| Crystal | Space group | Case | Functional | Remark | Result |
|---|---|---|---|---|---|
| isolated neutral Co–Rb diatomic system | - | screened-to-unscreened ratio of the internuclear potential, for the lowest state found | scalar-relativistic r²SCAN | not checked against measurements; r2SCAN's free Co atom has a configuration that isn't the lowest in CCSD(T) | screening function (1.5 Å apart) 0.00103; screening function (1.6 Å apart) 0.000696; screening function (1.8 Å apart) 0.000269; screening function (2 Å apart) 7.24e-05; screening function (2.2 Å apart) -4.75e-05; screening function (2.4 Å apart) -0.000138 |
| SiN adsorbed on Al/Ir-terminated IrAl(110) | - | - | rev-vdW-DF2 | - | shortest bond from adsorbate N to surface Al 1.97 Å; shortest bond from adsorbate N to surface Ir 2.25 Å; shortest bond from adsorbate Si to surface Ir 2.44 Å; shortest bond from adsorbate Si to surface Al 2.68 Å; N-Si bond length within the adsorbate 1.77 Å |
| gas-phase dissociation SiH(OMe)3⁺ → SiH(OMe)2 + OCH3⁺ (rearranged) | - | - | ωB97M-V//ωB97X-D3(BJ) | not checked against measurements | dissociation energy at 0 K 2.64 eV |
| YNiGa4 | Cmcm | r2SCAN-optimized geometry with lattice parameters a < c < b | r²SCAN + SOC | - | product ρλ of resistivity and mean free path (constant mean free path, along a) 13.1 ×10⁻¹⁶ Ω m²; product ρλ of resistivity and mean free path (constant mean free path, along b) 25.2 ×10⁻¹⁶ Ω m²; product ρλ of resistivity and mean free path (constant mean free path, along c) 14.3 ×10⁻¹⁶ Ω m²; product ρλ of resistivity and mean free path (constant mean free path, from the conductivity's mean over directions) 16.1 ×10⁻¹⁶ Ω m² |